Q: What does r2SCANh give for lithium tellurate [P4<sub>1</sub>22]?
A: The net spin moment is 0.00 μB per atom.

Q: What does r2SCAN+U give for Cr<sub>5</sub>O<sub>12</sub> [Pbcn]?
A: The net spin moment is 0.00 μB per atom.